crystal, system, functional, remark, m*_opt (electrons) [m_e], Drude plasma frequency [eV]
bulk InSb (F-43m) in which 6.25% of the indium sites are occupied by silicon (impurity density 9.0×10²⁰ cm⁻³), "ordered neutral dopants, r2SCAN+rVV10 lattice parameters of the pristine host, spin-orbit coupling neglected", HSE06 on r²SCAN geometries, this method missed its lab check; the sampled k-points may miss some valleys, 0.203, 2.47
cubic ZnS (F-43m) with Br at 6.25% of the S positions and a dopant density of 1.6 × 10²¹ /cm³, "neutral dopants in a periodic supercell, undoped r2SCAN lattice parameters, without SOC", LAK on r²SCAN geometries, the same calculation in HSE06 missed its lab check; the sampled k-points may miss some valleys, 0.511, 2.07